Computed values

Within LAK on r²SCAN geometries, an In atom (bonded to 6 O; to 5 O without the defect; 3.61 Å from the defect) at an O vacancy holding one H (charge +1; as H on metal; the missing O was bonded to 1 In, 2 Ga and 1 Zn; nearest metals Ga at 1.7 Å, In at 2.5 Å, Ga at 2.6 Å, Zn at 2.7 Å and Ga at 3.4 Å) in low-density non-crystalline InGaZnO4 (mass density 5.53 g/cm³) (remark: such values missed their lab check, which had only other elements; a learned potential made the glass) is found to have a ¹¹⁵In nuclear quadrupole coupling constant (C_Q) of 175 MHz.

Pt2CuIn in P4/mmm, No. 123 (monocrystalline, zero surface specularity, mean over crystallographic orientations) was studied in r²SCAN + spin-orbit coupling + a Boltzmann size-effect model (remark: not checked against measurements; its bulk resistivity comes from a calculation that missed its lab check), where its square-wire resistivity at 295 K and 5 nm linewidth equals 42.0 micro-ohm cm, its square-wire resistivity at 295 K and 10 nm linewidth equals 25.5 micro-ohm cm, its square-wire resistivity at 295 K and 20 nm linewidth equals 17.0 micro-ohm cm and its square-wire resistivity at 295 K and 50 nm linewidth equals 11.8 micro-ohm cm.

A C atom (in C5H13O2Si; bonded to 3 H and O; one of 2 alike) of the adsorbed product of the step Si-H* + Si(nPr)(OMe)3 → Si-Si(nPr)(OMe)2* + MeOH on Si(100)-(2×1), with one H on each dimer atom (coverage 0.85 per nm²) was studied in HSE06 ΔSCF on r²SCAN+rVV10 geometries (remark: its lab check passed, but had no case like this; the product may have lower forms), where its EB(C 1s) (adsorbate-free surface E_vac = 0, calibrated to one experimental line) equals 290.92 eV.

Within ωB97M-V/SMD//B3LYP-D4, the first intermediate in the aqueous cleavage of the B-N bond of B(OH)2-NHB(NH2)2 (a cluster model of boron nitride) by OH⁻ (3 further explicit waters, etchant at 1 mol/L, associative path; at this point: adduct) is found to have a Wiberg bond order (WBO) of the boron–nitrogen bond to the leaving group of 0.80, an IAO charge on the central B atom of 0.83 e and an IAO partial charge of the leaving nitrogen atom of -0.86 e.

an adatom of Bi on free-standing monolayer 2H-WS2 was studied in dielectric-dependent range-separated hybrid r²SCAN (remark: such values missed their lab check), where its ε(+1/0) − Ev equals 0.85 eV, its Ec − ε(+1/0) equals 2.08 eV and its ε(+1/0) − E_vac equals -5.58 eV.

Within LC-ωPBE, an undercoordinated Si atom with three O neighbours near the interface in model 3 of SiO2 on Si(001) (3.6 Å into the amorphous SiO2 from interface 2, total charge 0, reaction: Si• + H2O → Si-OH + H) (remark: one path at one site in one model; the released atom ends up bonded, not free; not checked against measurements) is found to have a ΔE‡ (forward) of 1.02 eV.

Within LAK, gamma′-Cu3Al (r2SCAN-optimized geometry with lattice parameters a < c < b) is found to have an areal ballistic conductance for transport normal to the (001) plane of 0.913 ×10¹⁵ S/m², an areal ballistic conductance for transport normal to the (100) plane of 1.06 ×10¹⁵ S/m², an areal ballistic conductance for transport normal to the (010) plane of 0.917 ×10¹⁵ S/m², an areal ballistic conductance for transport normal to the (110) plane of 0.989 ×10¹⁵ S/m², an areal ballistic conductance for transport normal to the (101) plane of 1.00 ×10¹⁵ S/m² and an areal ballistic conductance for transport normal to the (011) plane of 0.938 ×10¹⁵ S/m².

Within vdW-DF2, Co(0001) with adsorbed WCl5 and no other surface species or termination layer (adsorbed without dissociation, 1.19/nm²) (remark: the same calculation in r2SCAN+rVV10 missed its lab check) is found to have a binding energy to the surface (negative if bound) of -2.23 eV.

The reaction Si-O + H2O → Si-OH + H-O of one molecule with one Si-O bond in amorphous phase of SiO2 (for one 1.63 Å Si–O bond chosen for its low-energy transition state, attacked Si coordinated by 4 O, leaving O by 2 Si, Si–O–Si angle 117°) was studied in r²SCAN+rVV10 (remark: this method missed its lab check on reaction energies; a learned potential made the glass; the attacked bond doesn't fully break), where its Gibbs free energy of reaction at 25 °C with each gas at 1 bar equals 0.32 eV, its Gibbs free energy of reaction at 400 °C with each gas at 1 bar equals 0.92 eV and its Gibbs free energy of reaction at 900 °C with each gas at 1 bar equals 1.67 eV.

Within DD-r²SCAN, Cr at an interstitial site (Cr_i) in zinc blende Si0.5Ge0.5 (atomically ordered alloy, global-minimum geometry for each charge state q) (remark: not checked against measurements) is found to have an isotropic elastic dipole in charge state +1 with the Fermi level at the VBM (positive for lattice expansion) of 6.0 eV.

Within transition-state theory on ωB97M-V//r²SCAN+rVV10, the reaction [C4H10N]H* + Ru(EtCp)2 → [C4H10N]Ru(EtCp)* + EtCpH (Ru(EtCp)2 = bis(ethylcyclopentadienyl)ruthenium) at a full inhibitor layer of butylamine (bound by BuNH2 → C4H11N*; 1.7 per nm²), less one molecule per cell, on amorphous Si3N4 with 4.3 NH2 and 4.3 NH per nm² (1.16 nm² cell, gas at 10 Pa) (remark: not checked against measurements; from a constrained structure, not a true saddle; its edge-sharing tetrahedra may be unusually reactive; one patch of a glass that a learned potential made; the slab has a lower form; with estimated vibrations) is found to have a log10 k_fwd (k_fwd in s⁻¹, adsorbed reactant) at 250 °C of -35.9.

Zn at an interstitial site (Zn_i) in zeta-niobium(V) oxide was studied in DD-RSH-CAM (remark: a lower state may be missing; this method missed its lab check on levels), where its E_ZPL (hole capture, initial charge +1) equals 4.31 eV, its reorganisation energy λ for hole capture by a centre of charge +1 equals 0.93 eV, its ⟨ħω⟩ (h⁺ capture, initial q = +1) equals 91 meV, its Huang–Rhys factor S (lower bound, hole capture, q = +1) equals 10.1, its classical barrier for nonradiative hole capture in charge state +1 equals 3.09 eV and its photoluminescence peak energy for radiative recombination of a valence-band hole with the defect in charge state +1 equals 3.38 eV.

Ru at an interstitial site (Ru_i) in AlN (aluminum nitride) was studied in r²SCAN with HSE06 band edges (remark: a lower state may be missing; an unsure finite-size correction; such peaks were too low in GaN), where its photoluminescence peak energy for radiative recombination of a valence-band hole with the defect in charge state +1 equals 2.12 eV.

Within r²SCAN+rVV10, a single Ru adatom at an A step (with a square microfacet), with Ti in every third site of its edge, of Ru(0001) (remark: this method missed its lab check on barriers; the adatom is metastable, as it's lower once it enters or rearranges the surface; the slab's magnetism may be an artefact; the added element's arrangement is assumed) is found to have an upper-terrace diffusion barrier (hopping) of 0.553 eV, an edge-diffusion activation barrier at the lower step edge (hop mechanism) of 1.217 eV, a downhill hopping barrier across the step, from the upper edge of 0.981 eV, a step-edge (Ehrlich–Schwoebel) barrier for interlayer hopping, descent saddle minus terrace saddle of 0.500 eV, an interlayer diffusion barrier by the exchange (push-out) mechanism, from the upper step edge of 0.288 eV and a saddle-point energy for step descent by exchange relative to the terrace-diffusion saddle point of -0.193 eV.

The band of the bend of CH bonded to two C and Hf (the 8th highest in wavenumber of 8 such; one mode per cell) at the reacting site after the step O-H* + Hf(MeCp)2Me(OMe) → O-Hf(MeCp)2(OMe)* + CH4 on hydroxylated α-Al2O3(0001), with 15.3 bridging OH per nm² (1.4 nm² cell) was studied in rev-vdW-DF2 (remark: such values missed their lab check in r2SCAN+rVV10; the product may have lower forms), where its wave number (harmonic) equals 761 1/cm.

the gas-phase dissociation MoCl3(NCMe)⁻ → MoCl3⁻ + MeCN (NCMe: acetonitrile) was studied in ωB97M-V//ωB97X-D3(BJ) (remark: not checked against measurements), where its dissociation energy (T = 0 K) equals 0.55 eV.

Within r²SCAN+rVV10//rev-vdW-DF2, the loss of one H atom from adsorbed CH3NH to the Ir(111) surface, leaving CH2NH* and H* (remark: not checked against measurements) is found to have a reaction energy relative to isolated adsorbed species, without coadsorbate interactions of -0.39 eV.

Within DFT (r2SCAN), an O atom (bonded to 1 In, 1 Ga and 1 Zn; 3.62 Å from the defect) at an O vacancy holding one H (charge +1; as H on metal; the missing O was bonded to 1 Ga and 2 Zn; nearest metals Ga at 1.8 Å, Zn at 1.9 Å, Zn at 2.3 Å, Zn at 2.6 Å and Ga at 3.3 Å) in amorphous 1:3:6 indium-gallium-zinc oxide (remark: such values missed their lab check; a learned potential made the glass) is found to have a ¹⁷O quadrupole coupling constant (C_Q) of 5.10 MHz and a quadrupolar asymmetry parameter ηQ of 0.31.

As_Al at the ISF on the (111) plane in Al (aluminum) in Fm-3m, No. 225 was studied in r²SCAN (VASP), where its net atomic charge of As from Bader analysis, site nearest the fault plane equals -1.5 e, its distance from As on the site closest to the fault plane to its nearest Al neighbor equals 2.827 angstrom, its off-center displacement of As at the site closest to the fault plane equals 0.05 angstrom, its Bader charge on As in the bulk-like region far from the fault equals -1.5 e, its shortest As–Al bond length far from the fault equals 2.848 angstrom and its off-site shift Δr(As) at a site remote from the fault equals 0.00 angstrom.

Within DFT (r2SCAN), an O atom (bonded to 2 In and 2 Zn; 2.72 Å from the defect) at an O vacancy holding two H (charge +2; as one H on metal and a hydroxyl; the missing O was bonded to 2 In and 1 Zn; nearest metals Zn at 1.9 Å, In at 2.0 Å, In at 2.3 Å, In at 3.2 Å and In at 3.4 Å) in amorphous ternary oxide containing indium and zinc in a mole ratio of 1 to 1 (remark: such values missed their lab check; a learned potential made the glass; the sign means little, as η is near 1) is found to have a ¹⁷O quadrupole coupling constant (C_Q) of -0.88 MHz and a quadrupolar asymmetry parameter ηQ of 0.97.

Within DFT (r2SCAN), a Ga atom (bonded to 4 O; 2.85 Å from the defect) at an O vacancy (charge 0; the missing O was bonded to 3 Ga; nearest metals Ga at 1.5 Å, Ga at 1.7 Å, Ga at 2.0 Å, Ga at 2.8 Å and Ga at 3.1 Å) in amorphous Ga2O3 (remark: such values missed their lab check; a learned potential made the glass) is found to have a gallium-71 quadrupolar coupling C_Q of 24.0 MHz and a quadrupolar asymmetry parameter ηQ of 0.74.

Within hybrid DFT (HSE06), H at an interstitial site (H_i) in ordered Hf0.5Zr0.5O2 in Pc, No. 7 (polar orthorhombic phase, Hf and Zr in alternate (001) planes, charge 0, spin 1/2, about C1 symmetry, nucleus: O with 1 H at 1.01 Å, 2 Hf at 2.14 to 2.31 Å and 1 Zr at 2.27 Å, 3.39 Å from the atom with the most spin) (remark: this charge is never the stable one) is found to have an oxygen-17 hyperfine interaction tensor eigenvalue closest to zero of -72.8 MHz, a ¹⁷O HFC principal value Aii (second largest in magnitude) of -73.2 MHz, a ¹⁷O A-tensor eigenvalue of largest magnitude of -106 MHz and a core-polarization contribution to the ¹⁷O isotropic hyperfine coupling constant of 7.68 MHz.

Within DFT (PBEsol), YNi2Si2 in I4/mmm, No. 139 (remark: not checked against measurements) is found to have an areal ballistic conductance for transport normal to the (001) plane of 0.827 ×10¹⁵ S/m², an areal ballistic conductance for transport normal to the (100) plane of 0.684 ×10¹⁵ S/m², an areal ballistic conductance for transport normal to the (110) plane of 0.656 ×10¹⁵ S/m², an areal ballistic conductance for transport normal to the (101) plane of 0.731 ×10¹⁵ S/m², an areal ballistic conductance for transport normal to the (111) plane of 0.685 ×10¹⁵ S/m² and a mean ballistic G/A, averaged over all planes of 0.748 ×10¹⁵ S/m².

Within PBE0-D3(BJ), the gas-phase reaction Ta(NtBu)(NEt2)3 + H2 → Ta(NtBu)H(NEt2)2 + HNEt2 (remark: not checked against measurements) is found to have a ΔH_rxn at 298 K of 76.4 kJ mol⁻¹ and a reaction entropy ΔSr (298 K, 1 bar) of 68 J/(mol K).

the second transition state in the aqueous cleavage of the Si-C bond of SiF3-CH(SiH3)2 (a cluster model of SiC or SiCO) by water (3 further explicit waters, in pure water, associative path; at this point: Si-C breaks and H transfer) was studied in ωB97M-V/SMD//B3LYP-D4, where its Wiberg bond order (WBO) of the silicon–carbon bond to the leaving group equals 0.26, its IAO charge on the central Si atom equals 1.98 e and its IAO partial charge of the leaving carbon atom equals -1.30 e.

Within HISS, O vacancy with 2 added F atoms near the amorphous Al2O3/amorphous In3GaZn2O8 interface (in the amorphous In3GaZn2O8, 2.6 Å away from interface 1) (remark: one site in one model; the defect moves or rebonds away from this site; a lower structure may be missing; not checked against measurements) is found to have a −ΔE for the capture of 2 free F atoms, EF at the VBM of a-In3GaZn2O8 of 3.97 eV and a total detachment energy of 2 F to free atoms, Fermi level at midgap of amorphous In3GaZn2O8 of 7.15 eV.

Within hybrid DFT (HSE06), an O vacancy near the interface of Si4O5N2 on Si(001) (1.3 Å into the amorphous Si4O5N2 from interface 2, at a site bonded to 2 Si) (remark: one site in one model; one charge is only metastable; this method missed its lab check) is found to have a total mass-weighted displacement, +2/+1 of 3.2 amu^½ Å.

[Ta(C5H7O2)(OH)4] in water (octahedral, singlet, ligand bound by 2 carbonyl O; ligand, in any protonation state: acetylacetonate) was studied in B3LYP-D4/C-PCM with 12 explicit outer waters, where its mean bond length from Ta to the ligand's carbonyl O equals 2.118 Å, its ⟨r(Ta–OOH)⟩ equals 1.948 angstrom, its number of hydrogen bonds accepted from the solute by outer-shell water molecules equals 3 and its number of hydrogen bonds accepted from outer-sphere water molecules equals 4.

Within r²SCAN+rVV10, the reaction Si-C + HF → Si-F + H-C of one molecule with one Si-C bond in amorphous SiOCN network in which 11% of the atoms are hydrogen (simulation cell Si40O40N18C10H14) (at one 1.88 Å bond picked as typical, with the attacked Si bonded to 2 O, 1 N and 1 C, and the leaving C to 2 H and 2 Si at angles of 106°, 106° and 129° to the bond, in the product) (remark: the glass is a bond-switching model) is found to have a partial charge of the attacked silicon from Bader analysis of 3.22 e, a QTAIM charge of the leaving C atom of -0.75 e, a net Bader charge on the reacting molecule's F of -0.87 e and a Bader charge of the transferred hydrogen of 0.02 e.

Within RPBE on rescaled r²SCAN geometries, the H_i–H_i defect pair in Cu (copper) in Fm-3m, No. 225 (cell with 108 lattice sites, solute–solute distance 3.59 Å, 1 bridging host atom, both H atoms 6-fold coordinated to Cu) (remark: not checked against measurements) is found to have a binding energy of the complex (positive if association is favoured) of -0.035 eV.

Within rev-vdW-DF2, N2H4* + Br* → NH2NH* + HBr* on Mo(111) (remark: this method missed its lab check) is found to have an activation energy Ea (reference: reactants adsorbed separately) of 1.56 eV.

Within HSE06 on r²SCAN geometries, a Zn atom (bonded to 4 O; 2.81 Å from the defect) at interstitial H (charge -1; as H on metal; nearest metals Zn at 1.9 Å, In at 1.9 Å, Ga at 2.6 Å, In at 2.8 Å and Zn at 2.8 Å) in amorphous 1:3:2 indium-gallium-zinc oxide (remark: such values missed their lab check; a learned potential made the glass; usually not the lowest form at this charge; includes a lasting rearrangement of the glass) is found to have a ⁶⁷Zn NQCC (C_Q) of -23.8 MHz.